Computed values

Within PBE, ordered Si0.5Ge0.5 (P-6m2, no. 187) is found to have an elastic constant C44 of 43.23 GPa, a Poisson's ratio (Hill average) of 0.219, a Vickers hardness (empirical estimate) of 7.748 GPa, a longitudinal speed of sound in a polycrystal of 6.117 km/s, a transverse speed of sound in a polycrystal of 3.669 km/s and an elastic Debye temperature of 431.7 K.

NaInGeF6 (F-43m) was studied in r2SCAN (remark: doubtful), where its mean electron effective mass equals 1.00 electron masses.

K4BePAs (R3m) (+3.38% shear strain between [1-100] and [0001]) was studied in PBE, where its mean electron effective mass equals 0.28 electron masses.

MnSe (P63/mmc) (+1% uniaxial strain along [0001], other dimensions held) was studied in r2SCAN, where its net magnetic moment equals 0.00 μB per atom.